Calculated properties

Compound  Space group  Theory  Result
Ti3Ge  Pmmn  r²SCAN  ε_2 at 0.5 eV excluding the intraband (Drude) term 72; ε_2 at 0.75 eV excluding the intraband (Drude) term 48; ε_2 at 1 eV excluding the intraband (Drude) term 36; ε_2 at 1.25 eV excluding the intraband (Drude) term 30; ε_2 at 1.5 eV excluding the intraband (Drude) term 27; ε_2 at 2 eV excluding the intraband (Drude) term 22
Ti6Mn5Au  Immm  r²SCAN  minimum titanium–manganese bond distance d_min 2.60 Å; minimum titanium–gold bond distance d_min 2.76 Å
NbIrSe4  Cm  r²SCAN+rVV10  calculated direct band gap 0.49 eV; calculated band gap including spin-orbit coupling 0.28 eV
CaZnSn  P63mc  r²SCAN  optical reflectivity R at 450 nm 64 %; optical reflectivity R at 550 nm 69 %; optical reflectivity R at 633 nm 57 %; optical reflectivity R at 650 nm 56 %
BaMn3Ti18O38  P-1  r²SCAN+U  Ba-site V_zz -5.12 ×10²¹ V/m²; (V_xx − V_yy)/V_zz at the Ba site 0.09; abs(C_Q) for Ba 29.2 MHz; highest NQR transition frequency for Ba 14.6 MHz
Bi2Pd3RhO8  P-1, triclinic  r²SCAN  Bi-site V_zz -31.9 ×10²¹ V/m²; (V_xx − V_yy)/V_zz at the Bi site 0.51; abs(C_Q) for Bi 326 MHz; highest NQR transition frequency for Bi 53.1 MHz; Rh-site V_zz 4.86 ×10²¹ V/m²; (V_xx − V_yy)/V_zz at the Rh site 0.73
Y5Ag2Sb  I4/mcm, tetragonal  r²SCAN  minimum yttrium–silver bond distance d_min 3.04 Å; minimum yttrium–antimony bond distance d_min 3.28 Å
C5H11Cl2O3V  P-1, triclinic  r²SCAN+rVV10  hole effective mass at 18° from [11−1] 12 m_0; hole effective mass at 4° from [1−11] 15 m_0; hole effective mass at 16° from [011] 39 m_0
Sc2Zn17  R-3m, rhombohedral  r²SCAN  Sc-site V_zz 0.13 ×10²¹ V/m²; (V_xx − V_yy)/V_zz at the Sc site 0.00; abs(C_Q) for Sc 0.678 MHz; highest NQR transition frequency for Sc 0.145 MHz
K3NdSm2Te6  C2/m, monoclinic  r²SCAN+rVV10  E_form -1.7 eV atom⁻¹
Mg13Ir3  R-3c, rhombohedral  r²SCAN  ε_2 at 3 eV excluding the intraband (Drude) term 13; ε_2 at 5 eV excluding the intraband (Drude) term 4.2
Sr5Zn2In  I4/mcm, tetragonal  r²SCAN  In-site V_zz 3.13 ×10²¹ V/m²; (V_xx − V_yy)/V_zz at the In site 0.00; abs(C_Q) for In 58.4 MHz; highest NQR transition frequency for In 9.73 MHz
La2MnAgAs2O2  P-4m2, tetragonal  r²SCAN  abs(C_Q) for Mn 7.08 MHz; highest NQR transition frequency for Mn 2.12 MHz; Ag-site V_zz 1.80 ×10²¹ V/m²; (V_xx − V_yy)/V_zz at the Ag site 0.00; As-site V_zz 5.86 ×10²¹ V/m²; (V_xx − V_yy)/V_zz at the As site 0.52
Ca2Au5Ga3  P-4m2  r²SCAN  ρλ along the worst axis 35.2 ×10⁻¹⁶ Ω m²
Cr2VSe4  C2/m  r²SCAN  ⟨V_Bader⟩(Cr) 10.5 Å³; ⟨V_Bader⟩(V) 11.5 Å³; ⟨V_Bader⟩(Se) 26.2 Å³
GaNbVO6  P42nm  r²SCAN+U  highest spin moment in any atom-centred sphere 0.81 Bohr magnetons; ΔE (lowest non-altermagnetic order minus lowest altermagnetic order) -0.2 meV per magnetic atom